According to r2SCAN meta-GGA, Ca3Pd3Al8 (C2/m) has an atomic volume of 18.8 Å³ per atom.
According to r2SCAN meta-GGA, Zn5Zr2Sc (I4/mmm) has an atomic volume of 17.0 Å³ per atom.
At the r2SCAN meta-GGA level, WHfNa2O6 (R-3) shows an atomic volume of 12.0 Å³ per atom.
According to r2SCAN meta-GGA, Bi5Rh3Ce2 (Cmc2_1) has an atomic volume of 24.4 Å³ per atom.
According to r²SCAN+rVV10, C28H32B2N8O2S4U (P-1) has an atomic volume of 10.4 Å³ per atom.
According to r2SCAN meta-GGA, VTa2B6 (P6/mmm) has an atomic volume of 8.8 Å³ per atom.
At the r²SCAN+U level, MnCdTl2F6 (Fm-3m) shows an atomic volume of 16.2 Å³ per atom.
According to r2SCAN meta-GGA, AlMoVTi (F-43m) has an atomic volume of 15.1 Å³ per atom.